Computed values

Co<sub>2</sub>Ag<sub>2</sub>In<sub>3</sub>Sb<sub>3</sub> (P3m1) was studied in PBEsol+DMFT, where its highest long-lived on-site d-electron moment in the paramagnetic (PM) phase equals 0.184 Bohr magnetons, its highest instantaneous on-site magnetic moment of the d electrons equals 1.363 Bohr magnetons and its mass enhancement m*/m equals 1.232.

CrSn12 (Im-3) was studied in HSE12s, where its net magnetization equals 0.33 Bohr magnetons per atom.